First-principles data

Calculations on Nb2Os3Sn2 (R3m) with MACE-MPA-0 (machine-learned potential) yield a bulk elastic modulus of 221 GPa. Calculations on Al₃Os₂Ca (P4/mmm, tetragonal) with HISS yield a bulk elastic modulus of 123 GPa. Calculations on MnBi₂CuO₆ (C2/m, monoclinic) with PET-OMat-S (machine-learned potential) (remark: not the ground state) yield a bulk elastic modulus of 101 GPa. With GGA-PBEsol, we obtain for NiAgTe (F-43m) a bulk elastic modulus of 106 GPa. With DFT-LDA, we obtain for InHg₂CuSe₄ (I-4, tetragonal) a bulk elastic modulus of 62 GPa. With GGA-PBEsol, we obtain for ZnCoHf₂Ge₂ (P3m1, trigonal) a bulk elastic modulus of 147 GPa. With GGA-PBEsol, we obtain for InPtMg (I4mm, tetragonal) a bulk elastic modulus of 108 GPa. Calculations on NiAg2Si (I4/mmm) with GGA-PBEsol yield a bulk elastic modulus of 147 GPa. Calculations on Sn₃Ge₈C (P3m1, trigonal) with GGA-PBEsol yield a bulk elastic modulus of 62 GPa. With PET-OMat-S (machine-learned potential), we obtain for Cd₂SnK₂Te₄ (C2/m, monoclinic) a bulk elastic modulus of 18 GPa. With GGA-PBEsol, we obtain for MgSrSe₄ (I222, orthorhombic) a bulk elastic modulus of 44 GPa. Calculations on Al₄CuPtRh₂ (R-3m, rhombohedral) with GGA-PBEsol yield a bulk elastic modulus of 189 GPa. Calculations on CuCaBaGe (R3m, rhombohedral) with GGA-PBEsol yield a bulk elastic modulus of 21 GPa. With MACE-MPA-0 (machine-learned potential), we obtain for Ta₂AlScO₈ (P2/m, monoclinic) a bulk elastic modulus of 201 GPa. Calculations on RhSrLiF₆ (P312, trigonal) with GGA-PBEsol yield a bulk elastic modulus of 60 GPa. Calculations on Au5Pt3 (P4/mmm) with MACE-MPA-0 (machine-learned potential) yield a bulk elastic modulus of 165 GPa. With PET-OMat-S (machine-learned potential), we obtain for IrCo₃Sb₄TeSe₃ (R3, rhombohedral) a bulk elastic modulus of 108 GPa. Calculations on TiAlC2 (P4/mmm) with SevenNet-0 (machine-learned potential) yield a bulk elastic modulus of 274 GPa. With GFN1-xTB (tight binding), we obtain for Ga₂CdO₄ (Imma, orthorhombic) a bulk elastic modulus of 90 GPa. With PET-OMAD-S (machine-learned potential), we obtain for Hg₂MgS₃ (Cmc2₁, orthorhombic) a bulk elastic modulus of 57 GPa. Calculations on AlPtMo₆ (Pm-3, cubic) with GGA-PBEsol yield a bulk elastic modulus of 267 GPa. With HSE, we obtain for Sc3CdGa2 (P4/mmm) a bulk elastic modulus of 79 GPa. Calculations on Zn₂RhGd₃ (P4/mmm, tetragonal) with HSE yield a bulk elastic modulus of 69 GPa. With GGA-PBEsol, we obtain for SrLaFe2O6 (Fm-3m) a bulk elastic modulus of 183 GPa.